Computed values

When ordered In₀.₅Al₀.₅P (space group I4̄2d) (biaxially strained by -3% in the (001) plane) is calculated with GFN1-xTB (tight binding) (remark: without LO-TO splitting), the highest zone-center phonon frequency is 429 cm⁻¹.
We ran DFT (r2SCAN) on Al₄N₃As (space group Pmm2) (remark: without LO-TO splitting) and found that its highest zone-center phonon frequency is 682 cm⁻¹.